formula; case; functional; remark; energy difference between substitutional C and the most stable state of C there [eV]; interstitial C energy relative to the most stable C site there [eV]
C migration along a Σ3 [1-10](111) symmetric tilt boundary of bcc-Mo; -; DFT (PBEsol); the same calculation in r2SCAN missed its lab check; 1.17; 0.00
C diffusion along the coincidence interface of Cu(111) with C-terminated 3C-SiC(-1-1-1); coincidence-site match of 13:9 surface cells, θ = 13.9°, SiC strain -1.4%, -1.4%; DFT (r2SCAN); "this method missed its lab check; an idealized interface"; 0.14; 0.00